First-principles data

ZnCd5SeTe5 (space group Cm, no. 8), neutral Cu in an interstitial position, 36-atom supercell, referenced to the pure elements by r²SCAN → formation energy 1.79 eV
Zn7S5SeTe (space group R3m), neutral Se-on-S antisite (site 1 of 5), 42-atom cell, from the pure elements by PBEsol → formation energy 0.28 eV
ordered Ga0.875Al0.125Se0.625S0.375 (space group P3m1, no. 156), neutral S vacancy (site 2 of 3), 48-atom supercell, referenced to the pure elements by r2SCAN+D3(BJ) → formation energy 3.71 eV
ordered In0.2Ga0.8As0.4Sb0.6 (space group Cm, no. 8), neutral Sb vacancy (next to 4 Ga), 30-atom supercell, referenced to the pure elements by r2SCAN-L (remark: doubtful: it includes the strain energy of another functional's geometry) → formation energy 2.96 eV
intermetallic Ti3Ir (space group Fm-3m, no. 225), neutral B in an interstitial position, in the iridium-rich limit, using a cell of 32 atoms by r²SCAN → formation energy 0.41 eV
tin germanide (Sn2Ge5) (space group P1, no. 1), neutral Sn vacancy (site 2 of 4), in the tin-rich limit, using a cell of 28 atoms by PET-MAD-S 1.6 (machine-learned potential) → formation energy 2.37 eV
intermetallic Ba3Mg4Zn4 (space group I-42m, no. 121), neutral antisite Mg on the Zn sublattice, 33-atom supercell, referenced to the pure elements by PET-OMat-S (machine-learned potential) → formation energy 0.41 eV
bismuth selenobromide, neutral Se vacancy in a sheet, 36-atom supercell, referenced to the pure elements by r²SCAN → formation energy 2.13 eV
manganese palladium phosphide (MnPdP) (space group P31m, no. 157), neutral antisite P on the Mn sublattice, 27-atom supercell, referenced to the pure elements by HSE06 (remark: doubtful: it includes the strain energy of another functional's geometry) → formation energy 2.97 eV
titanium copper oxide (TiCu3O4) (space group P2/m, no. 10), neutral Cu vacancy (site 3 of 3), 32-atom supercell, referenced to the pure elements by HSE06 (remark: doubtful: it includes the strain energy of another functional's geometry) → formation energy 2.63 eV
CsCu3S2 (space group P-3m1), neutral S vacancy, 36-atom cell, from the pure elements by r²SCAN → formation energy 3.27 eV
calcium niobium nitride (Ca3NbN3) (space group Cmcm, no. 63), neutral Ca vacancy (5-fold site), 28-atom supercell, referenced to the pure elements by r2SCAN+D3(BJ) → formation energy 4.10 eV
intermetallic ScPt2Ga7 (space group I4/mmm, no. 139), neutral Ga vacancy (4-fold site), 30-atom supercell, referenced to the pure elements by r2SCAN+SOC (remark: doubtful: it includes the strain energy of another functional's geometry) → formation energy 1.16 eV
L12 zirconium trialuminide (space group Pm-3m, no. 221), neutral Zr vacancy, in the aluminum-rich limit, using a cell of 32 atoms by r²SCAN → formation energy -0.22 eV
BaAgAl3 (space group I4mm), neutral Ba vacancy, 25-atom cell, from the pure elements by HSE06 (remark: doubtful: it includes the strain energy of another functional's geometry) → formation energy 3.41 eV
palladium indium arsenide (Pd3InAs) (space group P1, no. 1), neutral In vacancy (site 1 of 2), 30-atom supercell, referenced to the pure elements by PBEsol → formation energy 1.98 eV
Bi3SbSTe5 (space group Cm), neutral Bi-on-Te antisite (site 2 of 5), 30-atom cell, from the pure elements by SCAN+rVV10 (remark: doubtful: it includes the strain energy of another functional's geometry) → formation energy 1.18 eV
ordered Sn0.5Ge0.5S0.25Se1.75 (space group P3m1, no. 156), neutral Se vacancy (site 6 of 7), 36-atom supercell, referenced to the pure elements by r2SCAN+D3(BJ) → formation energy 1.49 eV
ScRbSe2O6 (space group P63mc, no. 186), neutral O vacancy (3-fold site), 40-atom supercell, referenced to the pure elements by MACE-MPA-0 (machine-learned potential) → formation energy 2.92 eV
intermetallic V15Al (space group Pm-3m, no. 221), neutral vanadium vacancy (site 2 of 4), in the vanadium-rich limit, using a cell of 32 atoms by r²SCAN → formation energy 2.32 eV
RbGeO6I (space group P312, no. 149), neutral Rb self-interstitial, 27-atom supercell, referenced to the pure elements by HSE06 (remark: doubtful: it includes the strain energy of another functional's geometry) → formation energy -0.09 eV
IrCu8 (space group I4/mmm), neutral C interstitial, 27-atom cell, Ir-rich by vdW-DF2 (remark: doubtful: it includes the strain energy of another functional's geometry) → formation energy 2.12 eV
Pb3S2Te (space group P-1, no. 2), neutral Pb vacancy (next to 3 S and 3 Te), 24-atom supercell, referenced to the pure elements by r²SCAN → formation energy 2.28 eV
TiHf2NbC4 (space group R3m), neutral Hf-on-Nb antisite, 32-atom cell, from the pure elements by OFR2 (remark: doubtful: it includes the strain energy of another functional's geometry) → formation energy -0.82 eV